First-principles data

crystal; symmetry; system; method; remark; result
Sc5Sb4Se; I4/m; -0.75% uniaxial strain along [100]; M11-L; -; D(E) averaged from about 0.2 eV below to about 0.2 eV above EF 0.344 states/eV per atom
Zr2CoNiSi2; C2/m; +1.5% uniaxial strain along [100], other dimensions held; HSE12s; -; "D(E) averaged from about 0.2 eV below to about 0.2 eV above EF 0.369 states/eV per atom; E_strain 3.441 meV per atom; uniaxial stress σ (positive in tension) 4.960 GPa"
GdCu2Ge2; I4/mmm; -; r²SCAN; -; "D(E) averaged from about 0.2 eV below to about 0.2 eV above EF 0.228 states/eV per atom; electron spin polarization in an energy window around EF -4.27 %; largest single-site spin moment (m_max) 6.814 μB"
Sr3PtAl2InGe2; Amm2; -; LDA; -; D(E) averaged from about 0.2 eV below to about 0.2 eV above EF 0.408 states/eV per atom
ZrTa3Si2; Fmm2; -; SOGGA11; -; D(E) averaged from about 0.2 eV below to about 0.2 eV above EF 0.598 states/eV per atom
Ru4Cu3Ag2; Imm2; at 6 GPa; GGA-PBEsol; -; D(E) averaged from about 0.2 eV below to about 0.2 eV above EF 0.898 states/eV per atom
AgTlO2; R-3m; +1.2% biaxial strain in the (11-20) plane; r²SCAN; -; "D(E) averaged from about 0.2 eV below to about 0.2 eV above EF 0.219 states/eV per atom; average vF 2.135 10⁵ m/s; E_strain 2.523 meV per atom; average of the two in-plane principal stresses (tension taken as positive) 2.197 GPa"
PrCuO3; R-3c; +2.25% shear strain between [11-20] and [0001]; GGA-PBEsol; -; "D(E) averaged from about 0.2 eV below to about 0.2 eV above EF 1.584 states/eV per atom; electron spin polarization in an energy window around EF 75.12 %; largest single-site spin moment (m_max) 1.503 μB; E_strain 0.962 meV per atom; shear stress τ 1.233 GPa"
TaCu2; Fd-3m; +1.6% biaxial strain in the (110) plane, other dimensions held; GGA-PBEsol; -; "D(E) averaged from about 0.2 eV below to about 0.2 eV above EF 1.786 states/eV per atom; E_strain 8.591 meV per atom; average of the two in-plane principal stresses (tension taken as positive) 6.337 GPa"
TiNb4; I4/m; at 1.5 GPa; OFR2; -; D(E) averaged from about 0.2 eV below to about 0.2 eV above EF 1.569 states/eV per atom
SrTiB4; P6/mmm; -; TPSS; -; D(E) averaged from about 0.2 eV below to about 0.2 eV above EF 0.343 states/eV per atom
TaMo3; Immm; -; optB88-vdW; -; "D(E) averaged from about 0.2 eV below to about 0.2 eV above EF 0.491 states/eV per atom; average vF 7.458 10⁵ m/s"
Nb2WMo4; Fmm2; -; LDA; -; D(E) averaged from about 0.2 eV below to about 0.2 eV above EF 0.560 states/eV per atom
Zr2Ta3NbN2; P4mm; +0.8% biaxial strain in the (001) plane; r²SCAN; -; "D(E) averaged from about 0.2 eV below to about 0.2 eV above EF 0.610 states/eV per atom; E_strain 1.732 meV per atom; average of the two in-plane principal stresses (tension taken as positive) 2.323 GPa"
TiCu4; I4/m; +1.5% biaxial strain in the (001) plane; r²SCAN; -; "D(E) averaged from about 0.2 eV below to about 0.2 eV above EF 0.471 states/eV per atom; E_strain 1.418 meV per atom; average of the two in-plane principal stresses (tension taken as positive) 1.203 GPa"
MgRePd6; I4mm; -; GGA-PBEsol; -; D(E) averaged from about 0.2 eV below to about 0.2 eV above EF 0.800 states/eV per atom
TiAlO3; R-3; +1.5% biaxial strain in the (0001) plane, other dimensions held; GGA-PBEsol; -; "D(E) averaged from about 0.2 eV below to about 0.2 eV above EF 0.408 states/eV per atom; electron spin polarization in an energy window around EF 98.93 %; largest single-site spin moment (m_max) 0.832 μB; E_strain 6.714 meV per atom; average of the two in-plane principal stresses (tension taken as positive) 7.748 GPa"
La2Pd2In; P4/mbm; -; MS-B86bl; -; D(E) averaged from about 0.2 eV below to about 0.2 eV above EF 0.559 states/eV per atom
NiAs-type AlAs; P63/mmc; -; r²SCAN; -; "D(E) averaged from about 0.2 eV below to about 0.2 eV above EF 0.165 states/eV per atom; average vF 6.998 10⁵ m/s"
La4SnAsTe2; P2/m; -; r²SCAN; -; "D(E) averaged from about 0.2 eV below to about 0.2 eV above EF 0.335 states/eV per atom; isotropic shear modulus μ (Hill approximation) 32.43 GPa; VRH-averaged elastic modulus E 81.61 GPa; Voigt-Reuss-Hill Poisson ratio ν_VRH 0.258; isotropic aggregate VP 4.013 km s⁻¹; shear sound speed (polycrystalline) 2.291 km s⁻¹"
Ca5Cd4Al; P4/mmm; -; M06-SX; doubtful; D(E) averaged from about 0.2 eV below to about 0.2 eV above EF 0.378 states/eV per atom
HfZr3Ni2Ge2Si2; Cm; at 2.5 GPa; WC; -; D(E) averaged from about 0.2 eV below to about 0.2 eV above EF 0.575 states/eV per atom
EuNiSnGe2; I4mm; -; PBEsol+SOC; -; "D(E) averaged from about 0.2 eV below to about 0.2 eV above EF 0.783 states/eV per atom; largest single-site spin moment (m_max) 6.482 μB; maximum absolute site-resolved orbital moment m_orb 0.313 μB"
ordered Sr0.25Ca0.75Cu; P3m1; +2% uniaxial strain along [1-100], other dimensions held; HSEsol; -; D(E) averaged from about 0.2 eV below to about 0.2 eV above EF 0.436 states/eV per atom
NbSnPtS6; P3m1; at 2 GPa; HSE06; -; D(E) averaged from about 0.2 eV below to about 0.2 eV above EF 0.183 states/eV per atom
MnAgF6; R-3; on the lattice of ReAgF6; LDA; -; "D(E) averaged from about 0.2 eV below to about 0.2 eV above EF 0.755 states/eV per atom; electron spin polarization in an energy window around EF 93.32 %; largest single-site spin moment (m_max) 2.371 μB"
Ba2SrRuS6; I4/m; -; r²SCAN; doubtful: the average over energy may be far from the value at the Fermi level itself, and can even change the other way; D(E) averaged from about 0.2 eV below to about 0.2 eV above EF 0.403 states/eV per atom
CrPb; P2_13; -; r²SCAN; not the ground state; "D(E) averaged from about 0.2 eV below to about 0.2 eV above EF 0.508 states/eV per atom; electron spin polarization in an energy window around EF 5.92 %; largest single-site spin moment (m_max) 3.984 μB"
TiTaCo5Pt; Pmm2; -; HSEsol; -; D(E) averaged from about 0.2 eV below to about 0.2 eV above EF 0.335 states/eV per atom
TaAl8; I4/mmm; -; GGA-PBEsol; -; D(E) averaged from about 0.2 eV below to about 0.2 eV above EF 0.565 states/eV per atom
Ti2V2C3; R3m; at 12 GPa; optB86b-vdW; -; D(E) averaged from about 0.2 eV below to about 0.2 eV above EF 0.471 states/eV per atom
CoTi2Te4; C2/m; -; vdW-DF-C09; -; D(E) averaged from about 0.2 eV below to about 0.2 eV above EF 0.745 states/eV per atom